First-principles data

Ti_W in free-standing monolayer 2H-WS2 under 2% biaxial tensile strain | DFT-HSE06 (remark: such sites, shapes and spins missed their lab check) | dNN(Ti–S), q = -1 2.43 angstrom | Ti Bader charge, charge state -1 1.71 e | μ_spin, net, at charge -2 0.0 μ_B | dNN(Ti–S), q = -2 2.42 angstrom | Ti Bader charge, charge state -2 1.71 e